Simulation summary

* wurtzite AlN co-doped with In (8.33% of cation sites) and Y (8.33% of cation sites), single-domain, fully relaxed Al40In4Y4N48 supercell, one special quasi-random structure: r2SCAN (remark: not checked against measurements) piezoelectric constant e33 1.50 C/m², piezoelectric constant e31 -0.61 C/m², piezoelectric constant e15 -0.36 C/m², piezoelectric constant e31,f of a clamped film -1.11 C/m²
* Mo monomer on a monolayer of Ti strained pseudomorphically to Ta(110): PBEsol (remark: the same calculation in r2SCAN+rVV10 missed its lab check on metal adatoms; the added element's arrangement is assumed) adsorption energy from the free atom (negative if bound) -5.494 eV